DFT results

At the HSE06 on r2SCAN geometries level, a Zn atom (bonded to 5 O; to 4 O without the defect; 1.55 Å from the defect) at an O vacancy holding one H (charge +1; as H on metal; the missing O was bonded to 3 In and 1 Zn; nearest metals Zn at 1.6 Å, In at 2.1 Å, In at 2.6 Å, Zn at 3.0 Å and In at 3.0 Å) in non-crystalline In–Ga–Zn oxide with [In]:[Ga]:[Zn] = 5:1:3 (remark: such values missed their lab check; a learned potential made the glass; the sign means little, as η is near 1) shows a ⁶⁷Zn NQCC (C_Q) of -6.9 MHz.
At the rev-vdW-DF2 level, adsorbed methanol on the bare (111) surface of iridium (intact molecule, surface coverage 0.98 nm^-2) shows a shortest adsorbate–surface O–Ir distance of 2.26 angstrom.
At the HSE06 on r2SCAN geometries level, the intrinsic stacking fault (ISF) on (111) in aluminium arsenide (space group F$\bar{4}$3m) (3% out-of-plane compression, with work against the resulting constant stress counted in the energy, periodic array with 45 Å spacing) (remark: not checked against measurements; a shift away from the gap comes only from the repetition) shows a computed bandgap narrowing of -0.034 eV, a valence band edge shift with respect to the perfect crystal of -0.002 eV and a conduction band offset relative to the perfect crystal (positive upward) of 0.032 eV.
According to PBEsol, B-doped wurtzite Ga$_{0.75}$Sc$_{0.25}$N with B on 4.17% of cation sites (σ = 0, single SQS configuration, Ga$_{34}$Sc$_{12}$B$_2$N$_{48}$) (remark: not checked against measurements) has an a lattice parameter of 3.244 angstrom and a lattice parameter c of 5.147 angstrom.
At the r2SCAN+rVV10 level, a single Fe atom adsorbed on a free-standing 1H-MoS$_2$ monolayer containing one substitutional Re at one Mo site (in its adsorbed configuration) shows a net atomic charge of Fe from Bader analysis of 0.68 e, a Hirshfeld magnetic moment of Fe of 2.02 μ_B, a net spin moment of 1 μ_B, a shortest Fe-S distance of 2.09 angstrom and a shortest Fe-Re distance of 2.52 angstrom.
According to RPBE//rev-vdW-DF2, *Al(CH$_3$)$_3$ decomposition to *Al(CH$_3$)$_2$ + *CH$_3$ over the Al-terminated (001) facet of θ-phase CuAl$_2$ with CH$_3$ preadsorbed at 4.1 nm⁻² (surface cell area 1.46 nm²) (remark: the saddle has no imaginary mode on a rigid slab; the surface itself rearranges) has a transition-state energy referenced to the vapour-phase reactant of 0.56 eV and a transition-state destabilisation relative to the clean surface, both energies referenced to the gas (positive = less stable) of 0.47 eV.
According to r²SCAN, monoclinic (P21/c) Hf0.5Zr0.5O2 with Sr on 3.12% of the cation sites and compensating vacancies on 1.56% of the O sites (clamped to the polar phase's (111) plane at +1% biaxial strain, in its own lowest orientation, one quasi-random Zr16Hf15SrO63 cell) (remark: not checked against measurements) has a mean static k value at fixed strain of 20.2, a clamped static out-of-plane κ for a long axis about 55° and a 2-fold axis about 55° to the film normal, the normal lying in the obtuse angle of 21.9, a mean high-frequency relative permittivity of 4.82, an ε$_{min}$^S (static, smallest principal value) of 17.5, an intermediate principal value of the clamped static dielectric tensor of 21.0 and a largest eigenvalue of the static dielectric tensor at fixed strain of 22.2.
According to r²SCAN, Pr-doped tetragonal (P42/nmc) ZrO$_2$ with Pr on 6.25% of cation sites and compensating vacancies on 1.56% of O sites (σ = 0, single SQS configuration, Zr$_{30}$Pr$_2$O$_{63}$) (remark: not checked against measurements) has a pseudocubic short-axis length of 5.126 angstrom, an intermediate axis length of the pseudocubic unit cell of 5.128 angstrom and a pseudocubic long-axis length of 5.243 angstrom.
At the RPBE level, substitutional Mo in metallic silver (space group Fm$\bar{3}$m) shows an on-site magnetic moment of the Mo point defect, component along the net moment of the supercell of 2.81 μ_B.
According to r2SCAN+rVV10, a gain peak (mostly the Si-H stretch of SiH bonded to two Ge and Si) in the infrared difference spectrum (after less before, reacting groups only, field normal to the surface, 20 cm-1 line width) of the step SiH2Cl2(g) → SiHCl2* + H* (at the two atoms of one dimer (bare Si and bare Si)) on clean Si0.5Ge0.5(001)-2×1 (cell area 2.5 nm²) (remark: the product may have lower forms) has a harm. freq. of 2160 cm^-1.
According to HSE06, Al on C's site in 4H-SiC (space group P63mc) (in its lowest form at each charge) (remark: the same atoms are lower as another defect; not checked against measurements) has a minimum principal component of the elastic dipole tensor, charge state -1, Fermi level at the valence band maximum (positive for expansion) of 26.7 eV, a middle principal elastic dipole moment at charge -1, Fermi level at VBM (sign convention: positive expands the crystal) of 26.7 eV and an elastic dipole tensor, max. principal value (q = -1, E$_F$ at VBM, > 0 for expansion) of 32.5 eV.
At the LDA level, P42/nmc-phase HfO$_2$ with 6.25% O-site vacancies left uncompensated (no external stress, supercell composition Hf$_{32}$O$_{60}$) (remark: not checked against measurements; the tetragonal cell is distorted, and is tetragonal only on average) shows a pseudocubic short-axis length of 5.004 angstrom, an intermediate axis length of the pseudocubic unit cell of 5.005 angstrom and a pseudocubic long-axis length of 5.086 angstrom.
According to RPBE, Zr at the Σ5 (310)[001] symmetric tilt grain boundary in fcc Cu (one solute atom per 0.81 nm²) (remark: only its sign in r2SCAN was checked against measurements) has a Rice-Wang change in cleavage work per impurity atom (negative when embrittling), impurity left in place on cleavage of 1.47 eV.
According to a collision-limit estimate on ωB97M(2)//PBE0-D3(BJ), the gas-phase reaction SiCl3Br → SiCl3 + Br (remark: not checked against measurements) has an upper bound on log10(k∞/s⁻¹) at 200 °C of -25.5, an upper bound on log10(k∞/s⁻¹) at 300 °C of -18.1 and an upper bound on log10(k∞/s⁻¹) at 400 °C of -12.9.
At the r2SCAN+rVV10 level, the reaction [C4H9O3P]H* + MoCl5 → [C4H9O3P]MoCl4* + HCl at a full inhibitor layer of butylphosphonic acid (bound by BuPO3H2 + OH* → PC4H10O3* + H2O; 5.6 per nm²) on OH-covered Cu$_2$O(100) (5.6 bridging OH per nm²), a model for native Cu oxide (1.43 nm² supercell) (remark: not checked against measurements; from a constrained structure, not a true saddle) shows a transition-state energy relative to the separated reactants of 3.93 eV.
According to harmonic transition-state theory on r2SCAN+rVV10//rev-vdW-DF2, the decomposition of surface-bound CF$_3$ to surface-bound CF$_2$ and fluorine adatom on Rh(211) (remark: the same calculation in rev-vdW-DF2 missed its lab check on barriers; the slab's lower magnetic state isn't used) has a 200 °C forward rate constant, log10(k/s⁻¹) of 10.3, a 300 °C forward rate constant, log10(k/s⁻¹) of 10.8, a 400 °C forward rate constant, log10(k/s⁻¹) of 11.1 and a log10 k$_b$ (s⁻¹ per site, unit coverages) at 300 °C of 2.9.
According to PBE0-D3(BJ)//ωB97X-D3(BJ), electron-impact dissociative attachment of NbCl$_4$(NCO) gas forming NbCl$_3$(NCO) and Cl⁻ (remark: not checked against measurements) has a minimum energy thermochemically required for the reaction at 0 K of -0.52 eV.
According to RPBE//rev-vdW-DF2, c-[CH$_2$CH$_2$CH$_2$CH$_2$CH$_2$CH$_2$] adsorbed on RuAl(100) with Al termination (remark: the same calculation in rev-vdW-DF2 missed its lab check) has an adsorption energy E$_{ads}$ (negative = bound) of 0.17 eV and a formation energy ΔE$_f$ with respect to gaseous CH$_4$ and H$_2$ of 4.88 eV.
According to rev-vdW-DF2, Al(NMe2)3 adsorbed on bare CoSi2(111), ending in a Si-Co-Si trilayer (intact molecule, surface coverage 0.91 nm^-2) (remark: not checked against measurements; counts from the monomer, though the vapour can be largely dimers) has an adsorption energy (negative if bound) of -3.04 eV.
According to HSE06 (partly with r2SCAN force constants) + T-matrix and Boltzmann transport, a Sc-on-Sn substitution in rutile tin(IV) oxide (space group P4$_2$/mnm) (charge -1, defect conc. 1E20 cm-3, w/o free-carrier scattering) (remark: the same calculation in r2SCAN missed its lab check on dopants that give free carriers) has an avg. phonon-defect scattering rate (ΔM only, f = 1.5 THz) of 0.28 ns⁻¹, an avg. phonon-defect scattering rate (ΔM only, f = 2 THz) of 0.93 ns⁻¹, an avg. phonon-defect scattering rate (ΔM only, f = 3 THz) of 5.5 ns⁻¹, an avg. phonon-defect scattering rate (ΔM only, f = 4 THz) of 24 ns⁻¹, an avg. phonon-defect scattering rate (ΔM only, f = 6 THz) of 50 ns⁻¹ and an avg. phonon-defect scattering rate (ΔM only, f = 8 THz) of 33 ns⁻¹.
According to transition-state theory on optB88-vdW//r2SCAN+rVV10, MoO2Cl2 adsorbed on a full inhibitor layer of acetylacetone (enol) (bound by Hacac → C5H7O2* + ½ H2; 2.4 per nm²), less one molecule per cell, on bare Pt(111) (1.67 nm² cell, gas at 10 Pa) (remark: not checked against measurements; with estimated vibrations) has a common logarithm of the fraction of sites occupied by the intact molecule at equilibrium at 400 °C, disregarding reactions of -1.8.
According to HSE06 ΔSCF, a Si atom (bonded to 4 Si at 2.32 to 2.38 Å; 1.8 Å into the Si from the Si/SiO2 interface at the channel's lower face) in a stack of HfO2/SiO2 on Si(001) (remark: atoms' shifts narrowly missed their lab check; one small model of the interface; the frozen core made Si's shifts 12% too large in test molecules) has a Si 2p BE shift (reference: mean Si⁰ peak position inside the Si layer) of -0.18 eV.
According to CCSD(T) with measured sublimation enthalpies and rev-vdW-DF2's formation energy of the solid, the reaction Ru(Me-amd)2(CO)2(g) + 6 AlH3(N(CH3)3)(g) → RuAl6(s) + 6 N(CH3)3(g) + 2 CH3CHNCH3(g) + CH3NCH2(g) + 2 CO(g) + 7 H2(g) + NH3(g) (Me-amd: N,N'-dimethylacetamidinate) has a ΔH$_{rxn}$(298 K) of -0.05 eV.
At the transition-state theory on optB88-vdW//r2SCAN+rVV10 level, the reaction [C4H9O3P]H* + HfCl4 → [C4H9O3P]HfCl3* + HCl at a full inhibitor layer of butylphosphonic acid (bound by BuPO3H2 → PC4H10O3* + ½ H2; 5.6 per nm²) on TiN(100) (clean surface) (1.78 nm² slab cell, gas phase at 10 Pa) (remark: not checked against measurements; from a constrained structure, not a true saddle; its electronic state is in doubt; with estimated vibrations) shows an activation energy of the reaction from the adsorbed state, from the local Arrhenius slope at 250 °C of 5.06 eV and a log10(k/s⁻¹) from the adsorbed state at 250 °C of -37.2.